[HSE06 + SOC] Ca4PNSe (Cmcm, orthorhombic), positive charge carriers (holes): 900 K Seebeck coefficient when doped to 1e+18 carriers per cubic centimeter = 642 μV K⁻¹, 900 K Seebeck coefficient when doped to 1e+19 carriers per cubic centimeter = 445 μV K⁻¹, 900 K Seebeck coefficient when doped to 1e+20 carriers per cubic centimeter = 256 μV K⁻¹, 900 K Seebeck coefficient when doped to 1e+21 carriers per cubic centimeter = 109 μV K⁻¹